{"formula": "MgSb2O6", "sg": "No. 12", "xc": "PBE", "electron effective mass [m0]": 0.23}
{"formula": "Al6P2SbAs3", "sg": "No. 8", "xc": "r2SCAN", "remark": "doubtful", "electron effective mass [m0]": 0.33}
{"formula": "HfZrTi2O8", "sg": "No. 21", "xc": "PBEsol", "electron effective mass [m0]": 0.74}
{"formula": "Ba2CaF6", "sg": "No. 164", "xc": "WC", "electron effective mass [m0]": 0.49}
{"formula": "In6TeSSe4", "sg": "No. 8", "case": "nanosheet, 2 monolayers", "xc": "LDA", "electron effective mass [m0]": 0.15}
{"formula": "Cs5AgS3", "sg": "No. 189", "xc": "PBEsol", "electron effective mass [m0]": 0.35}
{"formula": "LaYNb2O8", "sg": "No. 5", "xc": "PBE", "remark": "doubtful", "electron effective mass [m0]": 1.31}
{"formula": "Cd3HgSeS3", "sg": "No. 6", "xc": "PW91", "electron effective mass [m0]": 0.06}